Calculated properties

compound & symmetry & case & theory & remark & result \\
\hline
Mg₃GaSn₄ & Pmmm & - & PET-MAD-S 1.6 (machine-learned potential) & - & formation energy from the elements -0.02 eV per atom \\
AuAg₂S₂ & C2/m & - & PBEsol & - & atomic volume 20.6 Å^3/atom \\
MgSn₄S₂Te₃ & I4/mmm & - & r2SCANh & - & calculated minimum direct energy gap 0.624 eV \\
ScInC₃N₆ & Cm & constrained to the YScC₃N₆ lattice & r2SCAN & - & median optical excitation energy 6.347 eV \\
Na₂ZnSiSe₄ & I4̄ & at 4 gigapascals & PBEsol & - & CBM effective mass 0.20 m_0 \\
CsK₂NiF₆ & P1̄ & - & PBE+U & - & lattice constant a 5.866 Å; b-axis lattice constant 6.076 Å; unit-cell edge length c 7.408 Å \\
Co₂SiGe & Cm & -0.8% uniaxial strain parallel to [001] & r2SCAN & - & lattice constant a 11.21 Å; b-axis lattice constant 3.686 Å; unit-cell edge length c 4.792 Å; theoretical density 7.458 g/cm^3; ⟨dNN⟩ 2.335 Å; min. Si–1NN distance 2.315 Å \\
ScIr2Al & Fm-3m & - & optB86b-vdW & - & mean density of states in a window of roughly ±0.2 eV centred on EF 0.074 states/eV per atom; GH 111.0 GPa; VRH-averaged elastic modulus E 282.2 GPa; elastic constant C11 347.1 GPa; elastic constant C12 135.8 GPa; elastic constant C44 114.6 GPa \\
ScGa & Pnma & on the lattice of ScSi & r2SCAN-L & - & mean density of states in a window of roughly ±0.2 eV centred on EF 0.730 states/eV per atom \\
Mg₃GaN₃ & P6₃/mmc & - & r2SCAN & without LO-TO splitting & top zone-centre optical mode 870 cm-1 \\
Ni₅PbAs & P4/mmm & constrained to the Ni₅GeAs lattice & HISS & - & calculated band gap 0.00 eV \\
TiMo₃ & Fm3̄m & at 5 gigapascals & r2SCAN & - & calculated band gap 0.00 eV \\
Ba₃Al₂Ge₂ & Immm & - & HISS & - & B0 37 GPa \\
AcInOSe₂ & P4/nmm & constrained to the AcInOS₂ lattice & r2SCAN & - & CBM effective mass 0.98 m_0 \\
Ag₆HgGa & P4/mmm & - & PET-MAD-S 1.6 (machine-learned potential) & - & lowest zone-center optical phonon frequency (negative if imaginary) 61.53 cm-1 \\
SrFeSn₃ & I4mm & - & PBEsol+DMFT & - & largest paramagnetic-state d-shell local moment at long times 1.213 μB; maximum instantaneous local moment of a d shell 2.043 μB; effective mass enhancement 2.017 \\
HfTiMo₂Si₄ & Pmm2 & - & PBEsol & - & formation energy from the elements -0.42 eV per atom \\
La₂Y₄Li₅Ag & I4/mmm & - & SevenNet-l3i5 (machine-learned potential) & - & formation energy from the elements 0.08 eV per atom \\
Cu₄Al & P2₁3 & - & r2SCAN & doubtful & mean density of states in a window of roughly ±0.4 eV centred on EF 0.288 states/eV per atom \\
Ti₃ZrBi₂P₂ & P3m1 & - & r2SCAN & - & theoretical density 7.574 g/cm^3; ⟨dNN⟩ 2.588 Å; lattice constant a 3.725 Å; unit-cell edge length c 13.04 Å; mean bond length between the Ti site and its 3 nearest neighbours 2.464 Å \\
K3Nb2S11 & C2/c & - & PET-OMAD-S (machine-learned potential) & - & formation energy from the elements -0.88 eV per atom \\
Hf₄GaSe₈ & F4̄3m & - & LDA & doubtful: it includes the strain energy of another functional's geometry & formation energy from the elements -1.19 eV per atom \\
CTe₂ & Pbcn & at 1.5 gigapascals & LDA & - & atomic volume 27.4 Å^3/atom \\
Ti5Co2 & C2/c & +2% uniaxial strain along [010], other dimensions held & HSE12s & doubtful: the average over energy may be far from the value at the Fermi level itself, and can even change the other way & mean density of states in a window of roughly ±0.4 eV centred on EF 0.470 states/eV per atom \\